First-principles data

Within one-shot HSE06 on r2SCAN+rVV10 orbitals and geometries, a free-standing (-111) film of 5 cation layers cut from monoclinic (P21/c) HfO2 (with 4 HF taken up on each face per 44 Å² cell) (remark: this method missed its lab check; sensitive to the arrangement of H; the k-mesh can miss a band edge) is found to have an ionisation potential from the bulk valence band maximum averaged over the two faces of 7.39 eV.
a vacuum-separated Hf0.5Zr0.5O2 (010) slab containing 6 cation planes and constructed from the non-centrosymmetric orthorhombic structure (space group Pca2_1) (each surface takes up 2 O as peroxide per 27 Å² cell, polar direction c, Hf and Zr ordered in alternate layers) was studied in HSE06 on r2SCAN+rVV10 geometries (remark: not checked against measurements; the k-mesh can miss a band edge), where its ionisation energy (mean of both faces) equals 8.80 eV, its mean electron affinity of the two faces equals 4.63 eV and its calculated band gap (counting any surface states) equals 4.17 eV.
a free-standing (100) film of 6 cation layers cut from polar orthorhombic (Pca21) ZrO2 (polar axis c, with 1 H2O taken up on each face per 26 Å² cell) was studied in r2SCAN+rVV10 (remark: the same calculation in HSE06 missed its lab check; sensitive to the arrangement of H; the k-mesh can miss a band edge), where its ionisation potential from the bulk valence band maximum averaged over the two faces equals 7.17 eV.